{"formula": "splitting of surface-bound MoI4 into surface-bound MoI3 and one iodine adatom on the (001) face of beta-Mo2N terminated by molybdenum and nitrogen", "xc": "rev-vdW-DF2", "remark": "this method missed its lab check; the program warned about an electronic state; it probably has a faster way to split; no saddle, as the path falls straight to the products; a reactant or product has no intact minimum; further bonds break past the saddle", "energy of the proposed path's top relative to the gas-phase reactant [eV]": -6.41}
{"formula": "the reaction SiH2I2* → SiH2I* + I* on Si-terminated C54-TiSi2(111) precovered with 3.9 (Cp) per nm²", "case": "1.82 nm² cell", "xc": "rev-vdW-DF2", "remark": "this method missed its lab check on clean surfaces' barriers; the layer has a lower arrangement that the search missed; the barrier may be far too high, as the top wasn't joined to the reactant; any barrier to entering the layer is left out; no saddle, as the path falls straight to the products", "energy of the proposed path's top relative to the gas-phase reactant [eV]": 0.31}
{"formula": "splitting of surface-bound H2O2 into 2 surface-bound OH fragments on the (110) face of molybdenum already carrying 12.5 CO per square nanometer", "case": "supercell area of 1.12 nm²", "xc": "rev-vdW-DF2", "remark": "this method missed its lab check on clean surfaces' barriers; any barrier to entering the layer is left out; no saddle was found on the path", "energy of the proposed path's top relative to the gas-phase reactant [eV]": -0.58}
{"formula": "Ni(PF3)4* → Ni(PF3)3* + PF3* step on a mixed Ni/Si-terminated NiSi(111) slab carrying 2.6 co-adsorbed N(CH3)2 per nm²", "case": "supercell area of 1.54 nm²", "xc": "RPBE//rev-vdW-DF2", "remark": "no saddle was found on the path", "energy of the proposed path's top relative to the gas-phase reactant [eV]": 1.94}
{"formula": "Al(CH3)2Cl* → Al(CH3)Cl* + CH3* on Al/Rh-terminated RhAl(110) with 15.8 Rh/nm² preadsorbed", "case": "supercell area of 1.01 nm²", "xc": "optB88-vdW//rev-vdW-DF2", "remark": "the same calculation in rev-vdW-DF2 missed its lab check on clean surfaces' barriers; no saddle, as the path falls straight to the products; the top lies below the separated reactants or products", "energy of the proposed path's top relative to the gas-phase reactant [eV]": -2.44}
{"formula": "reaction AlH(CH3)2* → AlH(CH3)* + CH3* on Al-terminated γ-TiAl(110) precovered with 7.3 I per nm²", "case": "supercell area of 1.37 nm²", "xc": "RPBE//rev-vdW-DF2", "remark": "the layer has a lower arrangement that the search missed; the barrier may be too high, as the path starts above the reactants' lowest state; the surface itself rearranges; counts from the reactant's rearranged layer; the top may be too high, as its layer is in a higher form than the reactant's; the search may have missed a lower arrangement of the layer; may include a further rebuilding of the surface; any barrier to entering the layer is left out; no saddle was found on the path", "energy of the proposed path's top relative to the gas-phase reactant [eV]": 1.43}
{"formula": "the reaction O3* → O2* + O* on Rh(211) precovered with 1.7 (MeCp) per nm²", "case": "1.78 nm² cell", "xc": "rev-vdW-DF2", "remark": "this method missed its lab check on clean surfaces' barriers; the layer has a lower arrangement that the search missed; no saddle was found on the path", "energy of the proposed path's top relative to the gas-phase reactant [eV]": -3.23}
{"formula": "the reaction AlH3(N(CH3)3)* → AlH2(N(CH3)3)* + H* on Al-terminated Al3Ta(110) precovered with 17.9 Ta per nm²", "case": "1.4 nm² cell", "xc": "r²SCAN+rVV10//rev-vdW-DF2", "remark": "the same calculation in rev-vdW-DF2 missed its lab check on clean surfaces' barriers; no saddle, as the path falls straight to the products", "energy of the proposed path's top relative to the gas-phase reactant [eV]": -4.64}
{"formula": "the reaction AlH2(CH3)* → AlH2* + CH3* on Al/Ru-terminated RuAl(110)", "xc": "RPBE//rev-vdW-DF2", "remark": "the barrier may be far too high, as the path may not begin at the reactant's lowest pose; no saddle, as the path falls straight to the products", "energy of the proposed path's top relative to the gas-phase reactant [eV]": -1.99}